(100) stibnite-type bismuth(III) sulfide surface
functional: r²SCAN+rVV10
IP: 5.79 eV

NbCuSi [P4/nmm], species: O2
functional: DFT-r2SCAN
energy released on O2 uptake: 8.25 eV per molecule
O2 uptake by weight in the first reaction step: 3.5 %

full-Heusler Fe2TaGa
functional: DFT-r2SCAN
modulus of rigidity (G): 99 GPa
tensile modulus: 246 GPa

Tl4SeCl2 [I-42d, tetragonal]
functional: r²SCAN+rVV10
net spin moment: 0.00 μ_B/atom

YZr3N4 [Pm-3m]
functional: DFT-r2SCAN
formation enthalpy: -1.91 eV/atom

CaTaO3 [Pnma], (210) surface
functional: DFT-r2SCAN
surface formation energy: 1.09 J/m2

SnNbO4 [Cm, monoclinic]
functional: DFT-r2SCAN
hole polaron level depth (ε_pol − E_VBM): 1.53 eV
E_ST (hole): 0.74 eV

CaAl2P2 [P63/mmc, hexagonal]
functional: r²SCAN+rVV10
formation enthalpy: -0.89 eV/atom

TaW4 [I4/mmm], (103) surface
functional: DFT-r2SCAN
surface formation energy: 3.87 J/m2

Zr2AuN [Cmcm], (001) surface
functional: DFT-r2SCAN
work function Φ: 3.69 eV

GaAl6Sb7 [I-4m2, tetragonal]
functional: r²SCAN+rVV10
cell volume per atom: 29.1 Å³/atom

PbLa7Cu16O32 [P1]
functional: DFT-HSE06
density: 6.77 g/cm³
formation energy ΔE_cp relative to the most competing phases: 31 meV/atom